{"formula": "Pd₂AgCu₃", "sg": "Fddd, #70", "xc": "DFT-PBEsol", "shear sound speed (polycrystalline) [km s⁻¹]": 1.964, "elastic Debye temperature θD [K]": 278.5}
{"formula": "Mn₂Fe₃Pt₂Ni₃", "sg": "P4/mmm, #123", "xc": "DFT-PBEsol", "remark": "doubtful", "shear sound speed (polycrystalline) [km s⁻¹]": 2.816, "elastic Debye temperature θD [K]": 406.4}
{"formula": "SrCaNI", "sg": "P3̄m1, #164", "xc": "DFT-PBEsol", "shear sound speed (polycrystalline) [km s⁻¹]": 2.591, "elastic Debye temperature θD [K]": 296.5}
{"formula": "MnZnF₄", "sg": "Pnc2, #30", "xc": "DFT-PBEsol", "remark": "not the ground state", "shear sound speed (polycrystalline) [km s⁻¹]": 2.446, "elastic Debye temperature θD [K]": 357.9}
{"formula": "Ta2Ag", "sg": "Fmmm", "case": "on the lattice of Ta2Zn", "xc": "DFT-r2SCAN", "shear sound speed (polycrystalline) [km s⁻¹]": 2.098, "elastic Debye temperature θD [K]": 274.2}
{"formula": "Al₂ZrO₅", "sg": "Cmcm, #63", "xc": "DFT-HSE06", "shear sound speed (polycrystalline) [km s⁻¹]": 4.258, "elastic Debye temperature θD [K]": 635.0}
{"formula": "SrNbNO₂", "sg": "P4/mmm, #123", "xc": "DFT-r2SCAN", "shear sound speed (polycrystalline) [km s⁻¹]": 4.680, "elastic Debye temperature θD [K]": 653.3}
{"formula": "aluminum monosulfide", "sg": "Pnnm, #58", "xc": "DFT-r2SCAN", "shear sound speed (polycrystalline) [km s⁻¹]": 3.101, "elastic Debye temperature θD [K]": 360.4}
{"formula": "AgZnCdTlS₄", "sg": "Aem2, #39", "xc": "PET-OMat-S+D3(BJ) (machine-learned potential)", "shear sound speed (polycrystalline) [km s⁻¹]": 1.740, "elastic Debye temperature θD [K]": 203.5}
{"formula": "CrPt4CoP", "sg": "P4/mmm", "xc": "DFT-PBEsol", "remark": "doubtful", "shear sound speed (polycrystalline) [km s⁻¹]": 2.344, "elastic Debye temperature θD [K]": 324.6}
{"formula": "Hf₂TiGeO₈", "sg": "Cmmm, #65", "xc": "DFT-PBEsol", "shear sound speed (polycrystalline) [km s⁻¹]": 3.848, "elastic Debye temperature θD [K]": 572.4}
{"formula": "CdMgSeTe", "sg": "Pmn2₁, #31", "case": "on the lattice of HgMgSeTe", "xc": "DFT-r2SCAN", "shear sound speed (polycrystalline) [km s⁻¹]": 1.840, "elastic Debye temperature θD [K]": 196.2}